| Compound | Case | Theory | Remark | E_seg relative to a substitutional site in bulk Al3Sc (negative if bound) [eV] |
|---|---|---|---|---|
| Ru substituting for Sc at the coincidence interface of Al3Sc(111) with Ti-terminated TiN(111) | substituting for Sc 1.3 Å from the interface plane, one solute atom per 0.87 nm², matched at 1:4 surface cells, rotated by 0°, TiN strained by -3.4% and -3.4% | DFT-r2SCAN | not checked against measurements; an idealized interface, with no sites tried inside the TiN | -1.36 |
| Ru substituting for Sc at the Al3Sc(111)/Ta-terminated WC-type TaN(0001) coincidence interface | substituting for Sc 1.4 Å from the interface plane, one solute atom per 0.87 nm², matched at 1:4 surface cells, rotated by 0°, TaN strained by -1.6% and -1.6% | DFT-r2SCAN | not checked against measurements; an idealized interface, with no sites tried inside the TaN | -1.07 |